Calculated properties

We ran mBEEF on the (10-10) facet of Al3RuSc2 (P63/mmc, hexagonal) (13.7-Å-thick slab) (remark: doubtful: it includes the strain energy of another functional's geometry) and found that its γ_surf is 1.45 J m-2.

When the (11-20) facet of Sc2SbTe (P63/mmc, hexagonal) (4.1-Å-thick slab) is calculated with PBEsol, the γ_surf is 0.76 J m-2.

When the (1 1 0) facet of Cd2Ba (Imma, orthorhombic) (6.6-Å-thick slab) is calculated with r2SCAN, the γ_surf is 0.64 J m-2.

When the (11-20) facet of BiTi4N2S (P-6m2, hexagonal) (4.8-Å-thick slab) is calculated with BEEF-vdW (remark: doubtful: it includes the strain energy of another functional's geometry), the γ_surf is 1.33 J m-2.

We ran HSE06 on the (0 0 1) facet of AlPt6Mg5 (Immm, orthorhombic) (6.2-Å-thick slab) (remark: doubtful: it includes the strain energy of another functional's geometry) and found that its γ_surf is 1.47 J m-2.

When the (1 0 0) facet of InY3S (Cmcm, orthorhombic) (3.9-Å-thick slab) is calculated with HISS (remark: doubtful: it includes the strain energy of another functional's geometry), the γ_surf is 1.19 J m-2.

We ran r²SCAN+SOC on the (110) surface of BaCa2Mg (P4mm) (11.6 Å film) (remark: doubtful: it includes the strain energy of another functional's geometry) and found that its γ_surf is 0.46 J m-2.

We ran r²SCAN+SOC on the (1 0 0) facet of Al2Nb3 (P4/mbm, tetragonal) (7.0-Å-thick slab) (remark: doubtful: it includes the strain energy of another functional's geometry) and found that its γ_surf is 2.62 J m-2.

When the (1 0 0) facet of Ir2Ti2Y (I4/mmm, tetragonal) (4.2-Å-thick slab) is calculated with HSE06 (remark: doubtful: it includes the strain energy of another functional's geometry), the γ_surf is 1.82 J m-2.

When the (11-20) facet of O3-sodium titanium disulfide (3.5-Å-thick slab) is calculated with HSE06 (remark: doubtful: it includes the strain energy of another functional's geometry), the γ_surf is 0.41 J m-2.

We ran PBEsol on the (100) surface of Sc2Co2Zn (Immm) (5.9 Å film) and found that its γ_surf is 1.91 J m-2.

We ran PBEsol on the (0 1 0) facet of Sc2Te3 (scandium(III) telluride) (P21/m, monoclinic) (10.1-Å-thick slab) and found that its γ_surf is 0.66 J m-2.

When the (11-20) surface of BeZn3S2Se2 (R3m) (5.7 Å film) is calculated with SevenNet-0 (machine-learned potential), the γ_surf is 0.40 J m-2.

When the (11-20) facet of Ba2H3I (P-3m1, trigonal) (4.4-Å-thick slab) is calculated with PBEsol, the γ_surf is 0.39 J m-2.

When the (0 1 0) facet of Cu2TeSe3 (Cc, monoclinic) (5.7-Å-thick slab) is calculated with TM (remark: doubtful: it includes the strain energy of another functional's geometry), the γ_surf is 0.29 J m-2.

When the (10-10) facet of Co3Ta2Si (P63/mmc, hexagonal) (12.5-Å-thick slab) is calculated with r2SCAN, the γ_surf is 3.26 J m-2.